LiNiI4 [P2/m, monoclinic] / PBEsol+DMFT / largest persistent d-electron local moment in the paramagnet 0.489 μ_B / max. instantaneous d moment 1.082 μ_B / quasiparticle mass renormalisation 1.712
Mn2Co21B6 [Fm-3m, cubic] / PBEsol+DMFT / largest persistent d-electron local moment in the paramagnet 3.018 μ_B / max. instantaneous d moment 3.341 μ_B
Mg4CoSTe4 [I-4, tetragonal] / PBEsol+DMFT / largest persistent d-electron local moment in the paramagnet 2.870 μ_B / max. instantaneous d moment 2.901 μ_B
L21 Co2FeAl, +1.6% biaxial strain in the (110) plane / PBEsol+DMFT / largest persistent d-electron local moment in the paramagnet 2.553 μ_B / max. instantaneous d moment 2.768 μ_B
Nb2SSeTe2 [P3m1, trigonal] / PBEsol+DMFT / largest persistent d-electron local moment in the paramagnet 0.304 μ_B / max. instantaneous d moment 1.754 μ_B / quasiparticle mass renormalisation 1.162
Mo2GaC [P-6m2, hexagonal], +1.5% shear strain between [1-100] and [11-20] / PBEsol+DMFT / largest persistent d-electron local moment in the paramagnet 0.140 μ_B / max. instantaneous d moment 1.752 μ_B / quasiparticle mass renormalisation 1.134
Ni8FeCo [Cmmm, orthorhombic] / PBEsol+DMFT / largest persistent d-electron local moment in the paramagnet 2.406 μ_B / max. instantaneous d moment 2.688 μ_B
CuAl2-type FeGe2 / PBEsol+DMFT / largest persistent d-electron local moment in the paramagnet 0.799 μ_B / max. instantaneous d moment 1.832 μ_B / quasiparticle mass renormalisation 2.279
ZrNbCN [Pmma], +0.5% biaxial strain in the (001) plane / PBEsol+DMFT / largest persistent d-electron local moment in the paramagnet 0.079 μ_B / max. instantaneous d moment 1.646 μ_B / quasiparticle mass renormalisation 1.041
WC-type VC / PBEsol+DMFT / largest persistent d-electron local moment in the paramagnet 0.276 μ_B / max. instantaneous d moment 1.747 μ_B / quasiparticle mass renormalisation 1.267
Nb4GaS8 [F-43m, cubic] / PBEsol+DMFT / largest persistent d-electron local moment in the paramagnet 0.185 μ_B / max. instantaneous d moment 1.679 μ_B / quasiparticle mass renormalisation 1.155
TaNiSi2 [Cmcm, orthorhombic] / PBEsol+DMFT / largest persistent d-electron local moment in the paramagnet 0.008 μ_B / max. instantaneous d moment 0.959 μ_B / quasiparticle mass renormalisation 1.026
NbAl6 [C2/m, monoclinic], -1.6% uniaxial strain along [001] / PBEsol+DMFT / largest persistent d-electron local moment in the paramagnet 0.091 μ_B / max. instantaneous d moment 1.739 μ_B / quasiparticle mass renormalisation 1.040
Ni3AuSe [Pm-3m, cubic] / PBEsol+DMFT / largest persistent d-electron local moment in the paramagnet 0.369 μ_B / max. instantaneous d moment 0.976 μ_B / quasiparticle mass renormalisation 2.317
HfRhCoGa [F-43m, cubic] / PBEsol+DMFT / largest persistent d-electron local moment in the paramagnet 0.576 μ_B / max. instantaneous d moment 1.483 μ_B / quasiparticle mass renormalisation 1.772
BC2V6 [R-3, rhombohedral], +1% biaxial strain in the (0001) plane / PBEsol+DMFT / largest persistent d-electron local moment in the paramagnet 0.165 μ_B / max. instantaneous d moment 1.779 μ_B / quasiparticle mass renormalisation 1.194
Fe2NiPdTe8 [C2/m, monoclinic] / PBEsol+DMFT / largest persistent d-electron local moment in the paramagnet 0.664 μ_B / max. instantaneous d moment 1.745 μ_B / quasiparticle mass renormalisation 1.481
CuMg3O4 [R-3m, rhombohedral] / PBEsol+DMFT / largest persistent d-electron local moment in the paramagnet 0.927 μ_B / max. instantaneous d moment 0.963 μ_B
B19 TiPt [Pmma, orthorhombic] / PBEsol+DMFT / largest persistent d-electron local moment in the paramagnet 0.211 μ_B / max. instantaneous d moment 1.614 μ_B / quasiparticle mass renormalisation 1.206
TiCo5 [Cm], +0.75% biaxial strain in the (010) plane / PBEsol+DMFT / largest persistent d-electron local moment in the paramagnet 0.512 μ_B / max. instantaneous d moment 1.628 μ_B / quasiparticle mass renormalisation 1.769
CoAl2SO8 [Cmmm, orthorhombic] / PBEsol+DMFT / largest persistent d-electron local moment in the paramagnet 0.962 μ_B / max. instantaneous d moment 1.512 μ_B
PdCuPTe2 [Cmc21] / PBEsol+DMFT / largest persistent d-electron local moment in the paramagnet 0.030 μ_B / max. instantaneous d moment 0.859 μ_B / quasiparticle mass renormalisation 1.013
Pt2Co3Ni2Al7 [P2/m, monoclinic], +4.5% shear strain between [010] and [100] / PBEsol+DMFT / largest persistent d-electron local moment in the paramagnet 0.381 μ_B / max. instantaneous d moment 1.345 μ_B / quasiparticle mass renormalisation 1.499
Mn2SeTe [P3m1, trigonal] / PBEsol+DMFT (remark: not the ground state) / largest persistent d-electron local moment in the paramagnet 4.844 μ_B / max. instantaneous d moment 4.860 μ_B